Q: What does r2SCAN+rVV10 give for LiCs₂As (#63)?
A: The nearest neighbours (Li–As) is 2.47 Å and the nearest neighbours (Cs–Cs) is 3.74 Å.

Q: What does r2SCAN give for MgY₂BaO₅ (#71)?
A: The nearest neighbours (Mg–O) is 1.88 Å, the nearest neighbours (Y–O) is 2.24 Å and the nearest neighbours (Ba–O) is 2.89 Å.

Q: What does r2SCAN give for ZnRuNb₆ (#139)?
A: The nearest neighbours (Nb–Nb) is 2.80 Å, the nearest neighbours (Nb–Ru) is 2.80 Å and the nearest neighbours (Nb–Zn) is 2.80 Å.

Task: estimate the r2SCAN result for ScY₆La₂ (#187).
Answer: nearest neighbours (Y–Y) 3.39 Å, nearest neighbours (Y–Sc) 3.42 Å and nearest neighbours (La–Y) 3.62 Å

Q: What does r2SCAN give for NaCl-type holmium mononitride?
A: The nearest neighbours (Ho–N) is 2.43 Å.

Q: What does r2SCAN give for RbPdS₂O₈ (#2)?
A: The nearest neighbours (S–O) is 1.44 Å, the nearest neighbours (Pd–O) is 1.97 Å and the nearest neighbours (Rb–O) is 2.98 Å.

Task: estimate the r2SCAN result for Co₂SbAs (#59).
Answer: nearest neighbours (Co–As) 2.36 Å and nearest neighbours (Co–Sb) 2.58 Å

Q: What does r2SCAN give for Nb₂N₃ (#62)?
A: The nearest neighbours (Nb–N) is 2.07 Å.